At the rev-vdW-DF2 level, the band of the Si-O stretch of OH bonded to Si (mixed with the bend of OH bonded to Si; motion of the slab's own bonds; the higher in wavenumber of 2 such; one mode per cell) at the reacting site before the step O-SiMe3* + SiH2Cl2 → O-SiH2Cl* + SiMe3Cl (earlier: SiMe3(NMe2) binds at O-H and loses NMe2 as HNMe2) on α-cristobalite SiO2(101) with 4.9 single silanols per nm² (1.6 nm² cell) (remark: such values missed their lab check in r2SCAN+rVV10) shows a harmonic vibrational wavenumber ν̃ of 928 1/cm.

According to optB86b-vdW on r²SCAN geometries, a titanium dopant on a niobium site in NbAl₃ (niobium trialuminide) [I4/mmm, tetragonal] (remark: not checked against measurements) has a solution energy of Ti relative to bulk Ti and bulk Nb of 0.12 eV.

At the r²SCAN+rVV10 level, Al- and F-doped o-Hf₀.₅Zr₀.₅O₂ (Pca2₁), Al on 6.25% of cation sites and F on 3.12% of anion sites (stress-free, one quasi-random Hf15Zr15Al2O62F2 cell) shows a density ρ of 7.980 g/cm^3 and an effective frequency of the polar phonons of 306 1/cm.

According to RPBE ΔSCF on r²SCAN+rVV10 geometries, a surface Al atom (bonded to 6 Al, and to N of the adsorbate; 0.6 Å above the adsorbate-free surface's top heavy atom; one of 2 alike) beside intact adsorbed ZrCp(NMe2)3 on adsorbate-free Al (111) facet (coverage 0.91 per nm²) (remark: its lab check passed, but had no case like this; partly dissociated, with a bond stretched by over 18%) has an Al 2p3/2 binding energy (referenced to the Fermi level, calibrated to one measured line) of 72.95 eV and an EB(Al 2p3/2) − EB(substrate Al 2p3/2) of 0.30 eV.

At the PBEsol on r²SCAN+rVV10 geometries level, an unsupported 8-cation-layer (110) slab cleaved from ferroelectric o-HfO₂ (Pca21) (polar axis c, with 1 × (O added as a peroxide) on each face per 36 Å² cell) (remark: not checked against measurements) shows an energy of the peroxide-bearing film minus that of the bare film and the O₂ consumed, per added O of -0.046 eV and an absolute vacuum-level difference between the two surfaces of 0.00 eV.

At the r²SCAN+rVV10 level, the etch step (*N)2(*NH)Si(SH) + HCl(g) → (*N)2(*NH)SiCl + H2S(g) (HCl replacing SH) on NH₂/NH-terminated β-Si₃N₄(0001) (6.0 NH₂/nm², 6.0 NH/nm²) (1.50 nm² cell) (remark: not checked against measurements; a proton is already shared or passed in the adsorbed state) shows an adsorption energy ΔE_ads of the unreacted species (more negative = more strongly bound) of -1.01 eV.

At the HSE06 on r²SCAN geometries level, an O atom (bonded to 4 In; 3.10 Å from the defect) at interstitial H (charge +1; as a hydroxyl; nearest metals Zn at 2.4 Å, In at 2.5 Å, Zn at 2.5 Å, In at 2.9 Å and Zn at 3.1 Å) in amorphous indium-zinc oxide (2:1 In:Zn) (remark: such values missed their lab check; a learned potential made the glass) shows an electric quadrupole coupling constant C_Q of the O-17 nucleus of -1.27 MHz.

At the DFT (r2SCAN) level, the interstitial-substitutional N-S pair (S on the Ru site) in Ru (ruthenium metal) [P6₃/mmc, hexagonal] (96-site supercell) (remark: not checked against measurements; the interaction reaches far, so further shells and periodic images may matter) shows a binding energy of the lowest-energy configuration found (positive = attractive) of 0.986 eV.